Computed values

Calculations on ZnAlON in Pmn21, orthorhombic with a fit to the RPA's screening (on r2SCAN's bands) yield a reciprocal screening length of 1.41 Å⁻¹. With HSE06, we obtain for pyrochlore dysprosium titanate (remark: 4f levels left out) a calculated direct gap E_g^dir of 4.50 eV. Calculations on KGdCuO3 in C2/m, monoclinic with r2SCAN+U (remark: without LO-TO splitting) yield a top zone-centre optical mode of 611 1/cm. With r2SCAN, we obtain for La2SBr2 in R-3m, rhombohedral a ΔE (1st peak − 1st inflection point) of 1.8 eV. Calculations on InAl2P3 in Cc, monoclinic with r2SCANh yield a calculated bandgap of 2.42 eV. With HSE06, we obtain for MgBeSe2 in I-42d, tetragonal a calculated direct gap E_g^dir of 3.63 eV and a calculated electronic band gap E_g with SOC included of 3.51 eV. Calculations on AgCd2InS4 in I-42m with r2SCAN yield a net magnetization of 0.00 μB/atom. With ensemble Monte Carlo (on r2SCAN's valleys corrected by HSE06), we obtain for wurtz-kesterite Ag2ZnSiS4 an average electron velocity over the first 50 nm at 100 kV/cm of 2.04 10⁷ cm/s and an electron v_d (100 kV/cm) of 1.50 10⁷ cm/s.